Cu(111) (Fm-3m) on YBO₃(100) (Cmcm); r²SCAN+rVV10; shortest nearest-neighbour distance across the interface: 2.07 Å; interface dipole barrier: 1.75 eV
Pm-3m AuZn(111) on Fm-3m Ag(111); r²SCAN+rVV10; ideal work of separation (W_sep): 2.13 J/m²; shortest nearest-neighbour distance across the interface: 2.60 Å; junction contact potential: -0.0513 eV
VIr₃(100) (Pm-3m) on BaTiO₃(010) (Amm2); r²SCAN+rVV10 (remark: this method failed a lab check: work of separation); ideal work of separation (W_sep): 2.03 J/m²
Cu(111)/TaC(110); r²SCAN+rVV10; separation work: 3.66 J/m²; adhesion energy Wad (capped at twice the metal's surface energy): 3.66 J/m²; θc: 13.1 °; interlayer distance at the interface: 2.01 Å